Computed values

Within LDA, perovskite CaTiO$_{3}$:Sn (1 Sn_Ti per 8 f.u.) (cell relaxed at zero pressure) (remark: not checked against measurements) is found to have a ΔE vs. 0.875 CaTiO$_{3}$ (perovskite) + 0.125 CaSnO$_{3}$ (perovskite) of 24.7 meV per formula unit.